DFT results

Within a collision-limit estimate on r2SCAN-D4//PBE0-D3(BJ), the gas-phase reaction PHMe2 → PMe2 + H (remark: not checked against measurements) is found to have an upper bound on log10(k∞/s⁻¹) at 200 °C of -18.6, an upper bound on log10(k∞/s⁻¹) at 300 °C of -12.4 and an upper bound on log10(k∞/s⁻¹) at 400 °C of -8.1. the gas-phase reaction W(NtBu)2H2 → W(NtBu)2H + H was studied in a collision-limit estimate on PBE0-D3(BJ) (remark: not checked against measurements), where its upper bound on log10(k∞/s⁻¹) at 200 °C equals -19.3, its upper bound on log10(k∞/s⁻¹) at 300 °C equals -13.0 and its upper bound on log10(k∞/s⁻¹) at 400 °C equals -8.5. Within a collision-limit estimate on ωB97M-V//PBE0-D3(BJ), the gas-phase reaction Co(hfac)2 → Co(hfac) + hfac (hfac: hexafluoroacetylacetonato) (remark: not checked against measurements) is found to have an upper bound on log10(k∞/s⁻¹) at 200 °C of -28.5, an upper bound on log10(k∞/s⁻¹) at 300 °C of -19.8 and an upper bound on log10(k∞/s⁻¹) at 400 °C of -13.6. Within a collision-limit estimate on ωB97M-V//PBE0-D3(BJ), the gas-phase reaction Ge(NH2)2 → Ge(NH2) + NH2 (remark: not checked against measurements) is found to have an upper bound on log10(k∞/s⁻¹) at 200 °C of -21.1, an upper bound on log10(k∞/s⁻¹) at 300 °C of -14.4 and an upper bound on log10(k∞/s⁻¹) at 400 °C of -9.7. Within a collision-limit estimate on CCSD(T)//PBE0-D3(BJ), the gas-phase reaction Zr(NMe2)2(OH)2 → Zr(NMe2)(OH)2 + NMe2 (remark: not checked against measurements) is found to have an upper bound on log10(k∞/s⁻¹) at 200 °C of -20.8, an upper bound on log10(k∞/s⁻¹) at 300 °C of -13.9 and an upper bound on log10(k∞/s⁻¹) at 400 °C of -9.1. Within a collision-limit estimate on ωB97M-V//PBE0-D3(BJ), the gas-phase reaction InMe2(NSi2H6) → InMe2 + NSi2H6 (NSi2H6: disilylamido) (remark: not checked against measurements) is found to have an upper bound on log10(k∞/s⁻¹) at 200 °C of -20.0, an upper bound on log10(k∞/s⁻¹) at 300 °C of -13.0 and an upper bound on log10(k∞/s⁻¹) at 400 °C of -8.1. the gas-phase reaction MoCl4 → MoCl3 + Cl was studied in a collision-limit estimate on CCSD(T)//PBE0-D3(BJ) (remark: not checked against measurements), where its upper bound on log10(k∞/s⁻¹) at 200 °C equals -18.1, its upper bound on log10(k∞/s⁻¹) at 300 °C equals -12.0 and its upper bound on log10(k∞/s⁻¹) at 400 °C equals -7.7. Within a collision-limit estimate on r2SCAN-D4//PBE0-D3(BJ), the gas-phase reaction AlHMe2 → AlMe2 + H (remark: not checked against measurements) is found to have an upper bound on log10(k∞/s⁻¹) at 200 °C of -21.1, an upper bound on log10(k∞/s⁻¹) at 300 °C of -14.5 and an upper bound on log10(k∞/s⁻¹) at 400 °C of -9.9. Within a collision-limit estimate on CCSD(T)//PBE0-D3(BJ), the gas-phase reaction Al(NEtMe)3 → Al(NEtMe)2 + NEtMe (remark: not checked against measurements) is found to have an upper bound on log10(k∞/s⁻¹) at 200 °C of -22.2, an upper bound on log10(k∞/s⁻¹) at 300 °C of -14.8 and an upper bound on log10(k∞/s⁻¹) at 400 °C of -9.6. the gas-phase reaction [NiBr2]2 → 2 NiBr2 was studied in a collision-limit estimate on PBE0-D3(BJ) (remark: not checked against measurements; a ground state's spin is unsure), where its upper bound on log10(k∞/s⁻¹) at 200 °C equals 2.6, its upper bound on log10(k∞/s⁻¹) at 300 °C equals 5.2 and its upper bound on log10(k∞/s⁻¹) at 400 °C equals 6.9. Within a collision-limit estimate on r2SCAN-D4//PBE0-D3(BJ), the gas-phase reaction SiF3I → SiF2I + F (remark: not checked against measurements) is found to have an upper bound on log10(k∞/s⁻¹) at 200 °C of -52.1, an upper bound on log10(k∞/s⁻¹) at 300 °C of -39.9 and an upper bound on log10(k∞/s⁻¹) at 400 °C of -31.3. Within a collision-limit estimate on PBE0-D3(BJ), the gas-phase reaction In(NMe2)(OiPr)2 → In(NMe2)(OiPr) + OiPr (remark: not checked against measurements) is found to have an upper bound on log10(k∞/s⁻¹) at 200 °C of -10.5, an upper bound on log10(k∞/s⁻¹) at 300 °C of -5.1 and an upper bound on log10(k∞/s⁻¹) at 400 °C of -1.2. the gas-phase reaction P(NEtMe)3 → P(NEtMe)2 + NEtMe was studied in a collision-limit estimate on PBE0-D3(BJ) (remark: not checked against measurements), where its upper bound on log10(k∞/s⁻¹) at 200 °C equals -8.6, its upper bound on log10(k∞/s⁻¹) at 300 °C equals -3.4 and its upper bound on log10(k∞/s⁻¹) at 400 °C equals 0.2. the gas-phase reaction AsH2(NH2) → AsH2 + NH2 was studied in a collision-limit estimate on ωB97M-V//PBE0-D3(BJ) (remark: not checked against measurements), where its upper bound on log10(k∞/s⁻¹) at 200 °C equals -11.8, its upper bound on log10(k∞/s⁻¹) at 300 °C equals -6.6 and its upper bound on log10(k∞/s⁻¹) at 400 °C equals -3.1. the gas-phase reaction SiF(NMe2)3 → SiF(NMe2)2 + NMe2 was studied in a collision-limit estimate on CCSD(T)//PBE0-D3(BJ) (remark: not checked against measurements), where its upper bound on log10(k∞/s⁻¹) at 200 °C equals -26.7, its upper bound on log10(k∞/s⁻¹) at 300 °C equals -18.5 and its upper bound on log10(k∞/s⁻¹) at 400 °C equals -12.7. the gas-phase reaction GaCl2(SH) → GaCl2 + SH was studied in a collision-limit estimate on PBE0-D3(BJ) (remark: not checked against measurements), where its upper bound on log10(k∞/s⁻¹) at 200 °C equals -18.7, its upper bound on log10(k∞/s⁻¹) at 300 °C equals -12.4 and its upper bound on log10(k∞/s⁻¹) at 400 °C equals -8.0. the gas-phase reaction Ir(allyl)(CO)3 → Ir(CO)3 + allyl was studied in a collision-limit estimate on PBE0-D3(BJ) (remark: not checked against measurements), where its upper bound on log10(k∞/s⁻¹) at 200 °C equals -8.8, its upper bound on log10(k∞/s⁻¹) at 300 °C equals -3.7 and its upper bound on log10(k∞/s⁻¹) at 400 °C equals -0.2. Within a collision-limit estimate on ωB97M-V//PBE0-D3(BJ), the gas-phase reaction Bi(NMe2)3 → Bi(NMe2)2 + NMe2 (remark: not checked against measurements) is found to have an upper bound on log10(k∞/s⁻¹) at 200 °C of -0.2, an upper bound on log10(k∞/s⁻¹) at 300 °C of 3.4 and an upper bound on log10(k∞/s⁻¹) at 400 °C of 5.8. Within a collision-limit estimate on CCSD(T)//PBE0-D3(BJ), the gas-phase reaction SeH(iBu) → SeH + iBu (remark: not checked against measurements) is found to have an upper bound on log10(k∞/s⁻¹) at 200 °C of -11.2, an upper bound on log10(k∞/s⁻¹) at 300 °C of -6.1 and an upper bound on log10(k∞/s⁻¹) at 400 °C of -2.5. the gas-phase reaction P(NMe2)2 → P(NMe2) + NMe2 was studied in a collision-limit estimate on ωB97M-V//PBE0-D3(BJ) (remark: not checked against measurements), where its upper bound on log10(k∞/s⁻¹) at 200 °C equals -10.8, its upper bound on log10(k∞/s⁻¹) at 300 °C equals -5.7 and its upper bound on log10(k∞/s⁻¹) at 400 °C equals -2.1. Within a collision-limit estimate on r2SCAN-D4//PBE0-D3(BJ), the gas-phase reaction OsCp2 → OsCp + Cp (remark: not checked against measurements) is found to have an upper bound on log10(k∞/s⁻¹) at 200 °C of -46.7, an upper bound on log10(k∞/s⁻¹) at 300 °C of -34.7 and an upper bound on log10(k∞/s⁻¹) at 400 °C of -26.3. Within a collision-limit estimate on r2SCAN-D4//PBE0-D3(BJ), the gas-phase reaction MgCp(hmds) → MgCp + hmds (hmds: bis(trimethylsilyl)amido) (remark: not checked against measurements) is found to have an upper bound on log10(k∞/s⁻¹) at 200 °C of -21.9, an upper bound on log10(k∞/s⁻¹) at 300 °C of -14.6 and an upper bound on log10(k∞/s⁻¹) at 400 °C of -9.6. Within a collision-limit estimate on ωB97M(2)//PBE0-D3(BJ), the gas-phase reaction Ti(MeCp)H3 → Ti(MeCp)H2 + H (remark: not checked against measurements) is found to have an upper bound on log10(k∞/s⁻¹) at 200 °C of -9.0, an upper bound on log10(k∞/s⁻¹) at 300 °C of -4.4 and an upper bound on log10(k∞/s⁻¹) at 400 °C of -1.1. Within a collision-limit estimate on PBE0-D3(BJ), the gas-phase reaction Rh(iPr-amd)(chd) → Rh(iPr-amd) + chd (chd: 1,3-cyclohexadiene, iPr-amd: N,N'-diisopropylacetamidinato) (remark: not checked against measurements; a ground state's spin is unsure) is found to have an upper bound on log10(k∞/s⁻¹) at 200 °C of -14.5, an upper bound on log10(k∞/s⁻¹) at 300 °C of -8.4 and an upper bound on log10(k∞/s⁻¹) at 400 °C of -4.2.